First-principles data

## Ta₅Pt₃ (space group Cmmm, no. 65)
r2SCAN meta-GGA results
Ta 5d PDOS per atom integrated over occupied states: 4.0
centroid of the occupied Ta 5d PDOS (E_F = 0): -2.46 eV
Pt 5d PDOS per atom integrated over occupied states: 8.8
centroid of the occupied Pt 5d PDOS (E_F = 0): -4.24 eV

## YMn4Si2 (space group Cmmm)
r2SCAN meta-GGA results
Si–Si nearest-neighbor distance: 2.41 Å
closest Mn–Si contact distance: 2.42 Å
closest Y–Si contact distance: 3.04 Å

## V₄SnC₂S (space group P6̄m2, no. 187)
r2SCAN meta-GGA results
partial DOS of V 3d states at E_F per eV and V atom: 0.88
partial DOS of Sn 5s states at E_F per eV and Sn atom: 0.033
partial DOS of Sn 5p states at E_F per eV and Sn atom: 0.16
partial DOS of C 2p states at E_F per eV and C atom: 0.059
partial DOS of S 3p states at E_F per eV and S atom: 0.068

## BaSnAs₂ (space group I4̄2d, no. 122)
r2SCAN+rVV10 results
effective mass of electrons in the (001) plane: 0.38 m₀
electron effective mass along c: 0.69 m₀

## Sc₄PdCuGa₂ (space group R3̄m, no. 166)
r2SCAN meta-GGA results
palladium electric field gradient (V_zz): 0.10 ×10²¹ V/m²
Pd-site field-gradient asymmetry parameter: 0.00
absolute value of eQV_zz/h at the palladium nucleus: 1.55 MHz
highest NQR transition frequency for Pd: 0.466 MHz
copper electric field gradient (V_zz): -0.20 ×10²¹ V/m²
Cu-site field-gradient asymmetry parameter: 0.00

## La₂AuGa (space group P4/mmm, no. 123)
r2SCAN meta-GGA results
lanthanum electric field gradient (V_zz): -2.21 ×10²¹ V/m²
La-site field-gradient asymmetry parameter: 0.00
absolute value of eQV_zz/h at the lanthanum nucleus: 11.0 MHz
highest NQR transition frequency for La: 2.36 MHz
gallium electric field gradient (V_zz): -4.65 ×10²¹ V/m²
Ga-site field-gradient asymmetry parameter: 0.00

## Zn₁₅Ga (space group P6̄m2, no. 187)
r2SCAN meta-GGA results
worst-axis ρ_0λ: 12.7 ×10⁻¹⁶ Ω m²

## Sc5RuIn4 (space group P4/mmm)
r2SCAN meta-GGA results
K_0: 80 GPa

## Ba₂Ag₃ZnIn₄ (space group P4̄m2, no. 115)
r2SCAN meta-GGA results
absorption cross section per unit volume of a small sphere in water from 400 to 700 nm: 27 μm²/μm³
absorption cross section per unit volume of a small sphere in water from 700 to 1350 nm: 4.9 μm²/μm³

## Sc2Co3Si5 (space group C2/c)
r2SCAN meta-GGA results
closest Co–Si contact distance: 2.20 Å
closest Sc–Si contact distance: 2.78 Å

## YCuSi (space group P6₃/mmc, no. 194)
r2SCAN meta-GGA results
average Bader volume per Y atom: 15.3 Å³
average Bader volume per Cu atom: 17.3 Å³
average Bader volume per Si atom: 23.2 Å³

## SrTi₂F₁₀ (space group C2/c, no. 15)
r2SCAN meta-GGA results
K_0: 55 GPa